DFT results

Within rMS-RPBEl, the point defect Nb_Pt (site 1 of 2) in a sheet of ordered Hf0.5Ti0.5PtSe4 (substituted fraction x = 1/4) is found to have an ionization energy of 5.0 eV.
The (100) surface of KLiCrO4 [I-4] (slab thickness = 8.3 Å) was studied in hybrid DFT (HSE06), where its ionization energy equals 7.8 eV.
The (100) surface of strontium trisulfide (SrS3) [Aea2] (slab thickness = 13.5 Å) was studied in HISS, where its ionization energy equals 5.4 eV.
The (11-20) surface of SrZrPI [R3m] (slab thickness = 8.1 Å) was studied in DFT (PBEsol), where its ionization energy equals 2.4 eV.
Within DFT (PBEsol), the (010) surface of PbSnSSe [Cm] (slab thickness = 8.5 Å) is found to have an ionization energy of 5.2 eV.
Within DFT (r2SCAN), the (11-20) surface of ordered AlP0.5As0.5 [P-6m2] (slab thickness = 9.1 Å) is found to have an ionization energy of 5.3 eV.
The (11-20) surface of FrPbCO3F [P-6m2] (slab thickness = 10.8 Å) was studied in DFT (PBEsol), where its ionization energy equals 5.4 eV.
Within DFT (r2SCAN), the (101) surface of AgPbSeF [P4/nmm] (slab thickness = 11.2 Å) is found to have an ionization energy of 5.2 eV.